Simulation summary

We ran r2SCAN+rVV10 on AuLa2Sb in No. 63 and found that its ωp is 2.65 eV, its RMS Fermi velocity is 3.73 ×10⁵ m/s, its ρλ is 28.7 ×10⁻¹⁶ Ω m², its lowest Drude plasma frequency is 1.16 eV, its highest plasma frequency ωp in any direction is 3.18 eV and its resistivity scaling figure of merit ρλ for the best axis is 20.4 ×10⁻¹⁶ Ω m².
When As3Ba6Br2Cl in No. 164 is calculated with r2SCAN+rVV10, the number of 5p electrons per barium atom in filled states is 6.0, the band center ε_5p − E_VBM of occupied Ba states is -12.89 eV, the number of 4s electrons per arsenic atom in filled states is 1.8, the band center ε_4s − E_VBM of occupied As states is -8.27 eV, the number of 4p electrons per arsenic atom in filled states is 5.0 and the band center ε_4p − E_VBM of occupied As states is -0.34 eV.
When Tl4LaY3Te8 in R-3m is calculated with r2SCAN+rVV10, the average Bader volume of Tl is 32.2 Å³, the average Bader volume of La is 23.2 Å³, the average Bader volume of Y is 16.8 Å³ and the average Bader volume of Te is 44.6 Å³.
When BCoRu2Zr in No. 123 is calculated with r2SCAN, the elastic constant C11 is 461 GPa, the elastic constant C12 is 122 GPa, the elastic constant C13 is 105 GPa, the elastic constant C33 is 431 GPa, the elastic constant C44 is 92.7 GPa and the elastic constant C66 is 126 GPa.
When AmO6Sr2V in No. 225 is calculated with r2SCAN, the density of states at the Fermi level with spin-orbit coupling is 0.26 per eV per atom.
When CePdSn in Pnma is calculated with r2SCAN, the Ce 5d partial density of states at the Fermi level per eV per Ce atom is 0.68, the Ce 4f partial density of states at the Fermi level per eV per Ce atom is 0.72, the Pd 4d partial density of states at the Fermi level per eV per Pd atom is 0.26, the Sn 5s partial density of states at the Fermi level per eV per Sn atom is 0.028 and the Sn 5p partial density of states at the Fermi level per eV per Sn atom is 0.69.
We ran r2SCAN on Y5Co2Al in I4/mcm and found that its net spin moment is 0.00 μ_B/atom.
We ran r2SCAN+rVV10 on K3Pt2S4 in No. 63 and found that its cell volume per atom is 26.3 Å3/atom.
When Mg2Nb2MoO8 in C2/c is calculated with r2SCAN+U, the electric field gradient (EFG) Vzz at magnesium nuclei is 1.77 ×10²¹ V/m², the Mg quadrupolar asymmetry parameter ηQ is 0.73, the magnitude of e²qQ/h at the Mg site is 8.50 MHz, the Mg NQR frequency ν_NQR (highest line) is 2.35 MHz, the electric field gradient (EFG) Vzz at niobium nuclei is -5.41 ×10²¹ V/m² and the Nb quadrupolar asymmetry parameter ηQ is 0.43.
When SbTi6Zn in No. 187 is calculated with r2SCAN, the average Bader volume of Ti is 14.4 Å³, the average Bader volume of Zn is 20.4 Å³ and the average Bader volume of Sb is 28.4 Å³.
When HKNO2P in No. 148 is calculated with r2SCAN, the electric field gradient (EFG) Vzz at potassium nuclei is -0.82 ×10²¹ V/m², the K quadrupolar asymmetry parameter ηQ is 0.91, the magnitude of e²qQ/h at the K site is 1.20 MHz, the K NQR frequency ν_NQR (highest line) is 0.679 MHz, the electric field gradient (EFG) Vzz at phosphorus nuclei is -5.05 ×10²¹ V/m² and the P quadrupolar asymmetry parameter ηQ is 0.69.
When MgN6Y2Zr3 in No. 12 is calculated with r2SCAN, the B0 is 208 GPa.
When La10Sb3Sn3 in No. 189 is calculated with r2SCAN, the number of 5d electrons per lanthanum atom in filled states is 2.1, the centre of gravity of the occupied La 5d states with respect to the Fermi energy is -1.62 eV, the number of 4f electrons per lanthanum atom in filled states is 0.1, the centre of gravity of the occupied La 4f states with respect to the Fermi energy is -1.36 eV, the number of 5s electrons per tin atom in filled states is 1.4 and the centre of gravity of the occupied Sn 5s states with respect to the Fermi energy is -6.99 eV.
When La2Mn2O7Ra in No. 139 is calculated with r2SCAN+U, the perceptual lightness L* is 36, the color coordinate a* is 6, the b* is -3 and the C* is 7.
When (C4H4N2)(C6H2O2F4) in No. 2 is calculated with r2SCAN+rVV10, the E above hull is 352 meV/atom, the cohesive energy is 5.05 eV atom⁻¹ and the theoretical density is 1.82 g/cm^3.
When ScOsGe2 in Pbam is calculated with r2SCAN, the average Bader charge of Sc is 1.56 e, the average Bader charge of Os is -0.93 e and the average Bader charge of Ge is -0.32 e.